Simulation summary

Tm2Fe12P7 in P-6, #174 by r²SCAN => enthalpy of formation -0.6 eV atom⁻¹
Sr3GaSb in C2/m, #12 by r2SCAN+rVV10 => volume per atom 36 Å³/atom
W4Ni2C in Fd-3m by r²SCAN => imaginary dielectric function ε_2 (interband only) at 3 eV 20, imaginary dielectric function ε_2 (interband only) at 5 eV 14
ordered Zr0.25Ti0.75V2 in Cm, #8 by r²SCAN => logarithmic derivative of the magnetic moment with respect to volume 7.72, bulk modulus under hydrostatic loading 98.9 GPa